Simulation summary

Formula & Case & Method & DOS within ~0.4 eV of EF [states/eV per atom] \\
\hline
1T-PtTe2 & neutral native Pt interstitial, supercell size: 27 atoms & LAK & 0.395 \\